crystal & symmetry & case & method & formation energy [eV/atom] \\
\hline
BaSrCd2Bi2H2 & P21/m & 2 + 2 superlattice & r2SCAN meta-GGA & -0.6 \\
Ti2Nb2C3 & C2/m & - & DFT (PBEsol) & -0.8 \\
monoclinic intermetallic CoPt$_3$Al$_2$ & Cm & - & PET-OMat-S (machine-learned potential) & -0.6 \\
Pd2AgHg & P4/mmm & - & HSE06 hybrid DFT & -0.3 \\